Simulation summary

## LaB2 in P6/mmm
DFT-HSE06 results
volume: 13.7 Å³/atom

## MgZn3Te4 in P3m1, (11-20) surface, 4.3 Å film
DFT-HSE06 results
electron affinity: 2.66 eV

## Ta2V3W in R-3m, neutral vanadium-on-tungsten antisite defect, cell size N_atoms = 24
DFT-r2SCAN results
mean outward shift of the defect site's first shell of neighbours: -0.026 Å
largest shift of a host atom: 0.026 Å

## GaBNP in P3m1
HSE12s+SOC results
theoretical band gap: 1.42 eV

## TiMoN2 in P6_3/mmc, neutral V_Mo, relative to the pure elements, supercell of 32 atoms
MACE-MPA-0 (machine-learned potential) results
defect formation energy: 1.65 eV

## CsSr2BiO5 in Immm
DFT-PBEsol results
theoretical band gap: 1.25 eV

## ThFe2Ge2 in I4/mmm, Bi substituting for Ge, 1 in 10
OFR2 results
remark: doubtful: it includes the strain energy of another functional's geometry
substitution energy: 1.92 eV

## (11-20) LiVSe2 surface in R3m, 10.1 Å slab
DFT-PBEsol results
surface energy: 0.92 J/m2

## (101) MgZr surface in P4/nmm, 8.7 Å slab
DFT-PBEsol results
density of states within about 0.2 eV of the Fermi level: 1.044 states/eV per atom

## MnPt7Ge2Bi2 in I4/mmm, neutral Mn_Ge, cell size N_atoms = 24
DFT-HSE06 results
net spin moment of the cell: 14.05 μB
largest spin moment on one atom: 4.445 μB

## delafossite CuInO2 in R-3m, Ag_In, 1 in every 7 substituted
PBEsol+D3(BJ) results
theoretical widest gap near the Fermi level: 0.319 eV
theoretical gap between filled and empty levels: 0.146 eV

## PdIrTe3 in Cmc21, (010) surface, 10.4 Å film
BEEF-vdW results
surface energy: 0.56 J/m2

## La3Au2 in Fmmm
DFT-HSE06 results
theoretical band gap: 0.00 eV

## (11-20) Na4AgI5 surface in R-3m, 8.9 Å slab
DFT-PBEsol results
ionization energy: 5.31 eV

## Cd8SeTe7 in Pmm2
WC results
theoretical band gap: 0.42 eV

## (001) Mg5In2Sn2 surface in C2/m, 12.4 Å slab
r²SCAN+SOC results
work function: 3.71 eV

## Ba2IrO6 in Fm-3m, neutral Ba_i, cell size N_atoms = 72
DFT-r2SCAN results
largest shift of a host atom: 1.319 Å

## Pt5S4Se3Te3 in P3m1, neutral Te-on-Se antisite (site 1 of 3), 45-atom cell
DFT-r2SCAN results
density of states within about 0.4 eV of the Fermi level: 0.251 states/eV per atom

## (10-10) NaIrS2 surface in P-3m1, 6.3 Å slab
SCAN results
electron affinity: 4.63 eV

## (010) Y6CSe3S2 surface in C2/m, 17.4 Å slab
PET-OMat-S (machine-learned potential) results
surface energy: 0.73 J/m2

## Zr6Bi2As in P31m, Hf_Zr (11-fold site), 1 in every 18 substituted
DFT (LDA) results
density of states within about 0.4 eV of the Fermi level: 0.853 states/eV per atom

## Fe3PdNi4 in Pmma, neutral V_Fe (site 2 of 3), cell size N_atoms = 32
DFT-r2SCAN results
density of states within about 0.4 eV of the Fermi level: 0.647 states/eV per atom
spin polarisation near the Fermi level: -57.48 %
net spin moment of the cell: 45.66 μB
largest spin moment on one atom: 3.262 μB

## Rb3CoH6 in Fm-3m, neutral V_Rb (12-fold site), cell size N_atoms = 40
DSH results
theoretical gap between filled and empty levels: 4.285 eV
net spin moment of the cell: 1 μB
largest spin moment on one atom: 0.462 μB

## La4AsN3 in Pm-3m
PBEsol+D3(BJ) results
remark: doubtful: it includes the strain energy of another functional's geometry
energy of mixing from LaN and LaAs in the Fm-3m structure: 341.1 meV/atom